DFT results

We ran r2SCAN meta-GGA on an Re atom inserted into amorphous Ta50Si20N30 (seeded in the largest open-volume sites and relaxed, site-averaged) (remark: not checked against measurements; a learned potential made the glass; an estimate, as the glass settled further at some sites) and found that its solution energy relative to bulk Re is 0.80 eV. When one H2O molecule in MgAl2O4 glass (lowest-energy site in one cell, centered 2.02 Å from the nearest atom of the pristine glass, shortest contact H–O 1.50 Å) is calculated with r2SCAN on r2SCAN+rVV10 geometries (remark: not checked against measurements; a learned potential made the glass; bonds of the glass change; for the intact gas, which may also react with the glass), the solution energy E_sol (gas-phase reference, negative = bound) is -1.03 eV. When an Nb atom inserted into amorphous Ta75Si25 (seeded in the largest open-volume sites and relaxed, site-averaged) is calculated with PBEsol on r2SCAN geometries (remark: not checked against measurements; a learned potential made the glass), the solution energy relative to bulk Nb is 1.25 eV. We ran PBEsol on r2SCAN geometries on an extra Fe atom in hydrogenated amorphous silicon nitride (SiN:H) with 20% H (charge -1, Fermi level at mid-gap, mean over cells' lowest sites) (remark: not checked against measurements; the glass is a bond-switching model; the glass settled further in some cells; this method may prefer other sites) and found that its solution energy relative to bulk Fe is 1.88 eV and its solution energy with a gas-phase Fe atom as reference is -3.78 eV. We ran optB86b-vdW on r2SCAN geometries on Y on Si's site in TiSi2 (Cmcm) (the lowest of the inequivalent sites, rich limits set by the pure elements or spontaneous vacancies, ignoring other compounds) (remark: not checked against measurements) and found that its solution energy of Y under Ti-rich conditions, relative to bulk Y is 1.12 eV and its solution energy of Y under Si-rich conditions, relative to bulk Y is 1.96 eV. We ran r2SCAN meta-GGA on an interstitial iodine atom in NiAl (Pm-3m, cubic) (I replaces Al, displaced Al sits on a Ni site, displaced Ni goes off-lattice (lowest-energy site), 9 Ni/6 Al neighbours, I delivered from HI with H2 evolved) (remark: not checked against measurements; the lowest interstitial has a host atom off its site, which may take a high barrier to reach; the small cell strains the interstitial, raising its energy) and found that its E_sol (no ZPE) is 10.08 eV and its ZPE-corrected solution energy is 10.10 eV. We ran r2SCAN meta-GGA on an interstitial hydrogen atom in Ti3SiC2 (P63/mmc, hexagonal) (H absorbed from H2 gas into its preferred site, coordinated to 2 Ti and 3 Si) (remark: not checked against measurements) and found that its E_sol (no ZPE) is 0.39 eV and its ZPE-corrected solution energy is 0.38 eV. We ran r2SCAN meta-GGA on interstitial Na in TaC (Fm-3m) (remark: not checked against measurements) and found that its solution energy of Na relative to bulk Na is 10.95 eV. We ran HSE06 on r2SCAN geometries on an Ge atom inserted into amorphous La2O3 (total charge +3, E_F halfway between the band edges, sample mean over cells with the metal at each cell's lowest-energy site) (remark: not checked against measurements; a learned potential made the glass; an electronic state is unsure; the glass settled further in some cells; this method may prefer other sites) and found that its solution energy with a gas-phase Ge atom as reference is -3.74 eV. We ran PBEsol on r2SCAN geometries on Ti on Si's site in Ni2Si (Pnma) (remark: not checked against measurements) and found that its solution energy of Ti relative to bulk Ti and bulk Si is 0.70 eV. When a silver-for-oxygen substitution in IrO2 (P42/mnm, tetragonal) (rich limits from the elemental reference phases or the onset of spontaneous vacancy formation, neglecting secondary compound phases) is calculated with PBEsol on r2SCAN geometries (remark: not checked against measurements), the solution energy of Ag under Ir-rich conditions, relative to bulk Ag is 5.51 eV and the solution energy of Ag under O-rich conditions, relative to bulk Ag is 6.84 eV. We ran r2SCAN meta-GGA on a rhenium-for-tantalum substitution in Ta2AlC (P63/mmc, hexagonal) (remark: not checked against measurements) and found that its solution energy of Re relative to bulk Re and bulk Ta is 1.61 eV. We ran DD-PBE0 on r2SCAN geometries on an Ir atom inserted into amorphous ZrO2 (total charge +2, E_F halfway between the band edges, sample mean over cells with the metal at each cell's lowest-energy site) (remark: not checked against measurements; a learned potential made the glass) and found that its solution energy with a gas-phase Ir atom as reference is -4.37 eV. We ran r2SCAN+rVV10 on r2SCAN geometries on an Ca atom inserted into amorphous Al3O3N (total charge +2, E_F halfway between the band edges, sample mean over cells with the metal at each cell's lowest-energy site) (remark: not checked against measurements; a learned potential made the glass; the glass settled further in some cells) and found that its solution energy relative to bulk Ca is -2.01 eV and its solution energy with a gas-phase Ca atom as reference is -4.25 eV. When an interstitial iron atom in Hf (P63/mmc, hexagonal) is calculated with RPBE on r2SCAN geometries (remark: not checked against measurements), the solution energy of Fe relative to bulk Fe is 1.56 eV. We ran PBEsol on r2SCAN geometries on an osmium-for-nitrogen substitution in V2N (P-31m, trigonal) (most favorable crystallographically distinct site, rich conditions limited only by the pure elements or spontaneous vacancies, no other intermetallics or compounds included) (remark: not checked against measurements) and found that its solution energy of Os under V-rich conditions, relative to bulk Os is 4.16 eV and its solution energy of Os under N-rich conditions, relative to bulk Os is 7.53 eV.